Calculated properties

Formula & Symmetry & Method & Remark & Highest optical phonon frequency at Γ [cm^-1] \\
\hline
Sn$_2$Ba & P-3m1, #164 & DFT (PBEsol) & without LO-TO splitting & 152 \\
Au$_4$NBr & P-43m, #215 & DFT-LDA & without LO-TO splitting & 681 \\